First-principles data

Crystal  Theory  Remark  Net moment [μB/atom]
Cu3Au-type MnZn3  DFT-PBE  not the ground state  0.65